Simulation summary

Ba2SrTi2O7 (space group Cmmm)
functional: GGA-PBEsol
ΔH_mix relative to Sr3Ti2O7 (I4/mmm) and Ba3Ti2O7 (I4/mmm): 7.619 meV atom⁻¹